Calculated properties

zinc-blende aluminium phosphide [#216], N_{P} defect, neutral / HSE06 / onsite force constant Φii of the nitrogen atom along any direction: 12.6 eV/Å²
3C-SiC [F-43m], N on C's site, charge +1 / PBEsol / onsite force constant Φii of the nitrogen atom along any direction: 17.7 eV/Å²